Computed values

Q: What does MACE-MPA-0 (machine-learned potential) give for orthorhombic ZnCoZr [Cmcm] (+0.8% [001] uniaxial strain)?
A: The energy relative to the unstrained cell is 0.457 meV/atom and the uniaxial stress, positive in tension is 1.167 GPa.

Q: What does TM give for 2H-CuYO2 [P6_3/mmc] ((0001) biaxial strain, ε = -1%)?
A: The energy relative to the unstrained cell is 2.221 meV/atom and the mean in-plane stress, positive in tension is -1.953 GPa.

Q: What does DFT (r2SCAN) give for tetragonal GaHg2AgS4 [I-42m] ((001) biaxial strain, ε = -1%)?
A: The energy relative to the unstrained cell is 0.733 meV/atom and the mean in-plane stress, positive in tension is -0.501 GPa.

Task: estimate the DFT (PBEsol) result for cubic Na2KSb [Fm-3m] ((001) biaxial strain, ε = -1.6%).
Answer: energy relative to the unstrained cell 1.877 meV/atom and mean in-plane stress, positive in tension -0.590 GPa

Task: estimate the GFN1-xTB (tight binding) result for tetragonal ordered AlP0.75As0.25 [P-4m2] (+0.8% [100] uniaxial strain).
Answer: energy relative to the unstrained cell 0.408 meV/atom and uniaxial stress, positive in tension 0.748 GPa

Task: estimate the DFT (r2SCAN) result for monoclinic Y2Se3 [C2/m] (+3% equibiaxial strain in (001), other strain components zero).
Answer: energy relative to the unstrained cell 16.94 meV/atom and mean in-plane stress, positive in tension 2.919 GPa

Q: What does r²SCAN-L give for beta-BeO (-0.5% [001] uniaxial strain)?
A: The energy relative to the unstrained cell is 0.297 meV/atom and the uniaxial stress, positive in tension is -2.127 GPa.

Q: What does DFT (r2SCAN) give for AlB4N5 [I-4m2] (-1.5% biaxial strain in the (001) plane)?
A: The energy relative to the unstrained cell is 7.263 meV/atom and the mean in-plane stress, positive in tension is -11.88 GPa.

Q: What does rev-vdW-DF2 give for trigonal AlGaSeS [P3m1] ((0001) biaxial strain, ε = -3%)?
A: The energy relative to the unstrained cell is 16.99 meV/atom and the mean in-plane stress, positive in tension is -3.952 GPa.

Task: estimate the non-SCC DFTB (tight binding) result for moganite (SiO2) [C2/c] (-1.5% biaxial strain in the (100) plane).
Answer: energy relative to the unstrained cell 0.622 meV/atom and mean in-plane stress, positive in tension -0.546 GPa

Task: estimate the DFT (PBEsol) result for monoclinic GeSiN2O [Cm] ((001) biaxial strain, ε = +1%).
Answer: energy relative to the unstrained cell 2.084 meV/atom and mean in-plane stress, positive in tension 2.630 GPa

Q: What does DFT (r2SCAN) give for Cs3F2Br [P-3m1] (-4.5% biaxial strain in the (10-10) plane)?
A: The energy relative to the unstrained cell is 12.13 meV/atom and the mean in-plane stress, positive in tension is -1.352 GPa.